With HSE06, we obtain for IrI3 in C2/m (remark: doubtful: it includes the strain energy of another functional's geometry) a formation energy of -0.40 eV atom⁻¹. Calculations on the (101) surface of Sc5Ru4Pt in P4/mmm (6.2 Å film) with HSEsol yield a calculated electronic band gap of 0.00 eV.